Calculations on LaTmO3 [Pnma] with r2SCAN (remark: without LO-TO splitting) yield a top zone-centre optical mode of 636 cm⁻¹. With r2SCAN, we obtain for Zn4InAs3 [R-3m, rhombohedral] (remark: has imaginary modes; without LO-TO splitting) a top zone-centre optical mode of 221 cm⁻¹. With r2SCAN+rVV10, we obtain for ordered Mg0.5Hg0.5Te [Pmn2_1, orthorhombic] (remark: without LO-TO splitting) a top zone-centre optical mode of 269 cm⁻¹. Calculations on Ag2Ga2TeS3 [C2] with r2SCAN (remark: without LO-TO splitting) yield a top zone-centre optical mode of 343 cm⁻¹.